First-principles data

Q: What does AM05 give for tetragonal Li2Ge5 (space group P4/mbm) (remark: doubtful: the k-mesh, or the interpolation on it, may be too coarse)?
A: The N(E) within ~0.4 eV of EF is 0.280 states/eV per atom.

Q: What does r²SCAN give for SrRuO3 (space group Pnma) (-2.4% biaxial strain in the (100) plane)?
A: The N(E) within ~0.4 eV of EF is 0.794 states/eV per atom, the strain energy per atom is 10.24 meV per atom and the average in-plane stress (tensile positive) is -5.475 GPa.

Q: What does DFT-LDA give for trigonal Al3B3N5Sb (space group P3m1)?
A: The N(E) within ~0.4 eV of EF is 0.124 states/eV per atom.

Task: estimate the r²SCAN+SOC result for La11Ni4In9 (space group Cmmm) (+1.12% shear strain between [001] and [010]).
Answer: N(E) within ~0.4 eV of EF 0.641 states/eV per atom

Q: What does WC give for MnFe2Ni9 (space group P-3m1) (+1.5% biaxial strain in the (0001) plane)?
A: The N(E) within ~0.4 eV of EF is 0.837 states/eV per atom, the spin polarisation in the vicinity of the Fermi level is -34.89 % and the highest spin moment of any atom is 3.145 Bohr magnetons.

Q: What does GGA-PBEsol give for orthorhombic PtSi (space group Pnma)?
A: The N(E) within ~0.4 eV of EF is 0.243 states/eV per atom.

Q: What does r²SCAN give for cubic La3Pt3Bi4 (space group I-43d)?
A: The N(E) within ~0.4 eV of EF is 0.769 states/eV per atom.

Q: What does GGA-PBEsol give for hexagonal TaWTiN3 (space group P-62m)?
A: The N(E) within ~0.4 eV of EF is 0.150 states/eV per atom and the total-energy difference E − E(ordered P-6) is 3.032 meV per atom.

Q: What does LAK give for rhombohedral In5Au2Sb7 (space group R3m)?
A: The N(E) within ~0.4 eV of EF is 0.262 states/eV per atom.

Task: estimate the RPBE result for CuRu2P2I2 (space group F-43m).
Answer: N(E) within ~0.4 eV of EF 0.434 states/eV per atom

Task: estimate the GGA-PBEsol result for monoclinic GaSn11 (space group Cm) (-0.8% biaxial strain in the (001) plane).
Answer: N(E) within ~0.4 eV of EF 0.467 states/eV per atom and average in-plane stress (tensile positive) -0.698 GPa

Q: What does GGA-PBE give for HfTa5Ti4Si6 (space group Amm2)?
A: The N(E) within ~0.4 eV of EF is 0.662 states/eV per atom.

Task: estimate the r²SCAN result for orthorhombic Ba3Nb2SnO9 (space group Cmmm) (on the lattice of Ba3Ti2SnO9).
Answer: N(E) within ~0.4 eV of EF 0.207 states/eV per atom

Q: What does DFT-LDA give for hexagonal ScBN2 (space group P-62m)?
A: The N(E) within ~0.4 eV of EF is 0.111 states/eV per atom.

Q: What does GGA-PBE give for trigonal CoPd3Cu2Sn6 (space group P-3m1) (-2% uniaxial strain along [0001]) (remark: doubtful: the average over energy may be far from the value at the Fermi level itself, and can even change the other way)?
A: The N(E) within ~0.4 eV of EF is 0.498 states/eV per atom.

Task: estimate the r²SCAN result for TaW3S2Se6 (space group Pm) (+0.75% uniaxial strain along [001]).
Answer: N(E) within ~0.4 eV of EF 0.236 states/eV per atom

Task: estimate the GGA-PBEsol result for monoclinic WTiSi2 (space group Pm) (+1.6% uniaxial strain along [100], other dimensions held).
Answer: N(E) within ~0.4 eV of EF 0.571 states/eV per atom, strain energy per atom 4.505 meV per atom and σ_uniaxial (tensile > 0) 6.381 GPa

Task: estimate the r²SCAN result for antiperovskite Mn3GaC (spins ferromagnetic).
Answer: N(E) within ~0.4 eV of EF 0.726 states/eV per atom, spin polarisation in the vicinity of the Fermi level -15.84 % and highest spin moment of any atom 2.791 Bohr magnetons
In experiments on Mn3GaC (cubic perovskite type, Pm-3m), the ordered moment is 1.8 μB (for Mn, 4.2 K, antiferromagnetic state, neutron diffraction).

Q: What does DFT-LDA give for hexagonal Ga3V3As8 (space group P-6)?
A: The N(E) within ~0.4 eV of EF is 0.526 states/eV per atom and the highest spin moment of any atom is 0.000 Bohr magnetons.

Task: estimate the DFT-LDA result for orthorhombic Hf3Ti2NbN6 (space group Amm2) (+1.12% shear strain between [001] and [010]).
Answer: N(E) within ~0.4 eV of EF 0.351 states/eV per atom

Q: What does r²SCAN+rVV10 give for hexagonal MoReS3Se (space group P-6m2) (+3% biaxial strain in the (0001) plane)?
A: The N(E) within ~0.4 eV of EF is 0.486 states/eV per atom.

Task: estimate the GGA-PBE result for monoclinic KAg3Se2 (space group C2/m) (+0.8% biaxial strain in the (010) plane) (remark: doubtful).
Answer: N(E) within ~0.4 eV of EF 0.050 states/eV per atom

Q: What does DFT-LDA give for tetragonal W3VGeSi7 (space group I4mm)?
A: The N(E) within ~0.4 eV of EF is 0.262 states/eV per atom.

Q: What does PBE+D3(BJ) give for monoclinic Sn5SbAs6 (space group Cm) (+1% biaxial strain in the (100) plane)?
A: The N(E) within ~0.4 eV of EF is 0.390 states/eV per atom.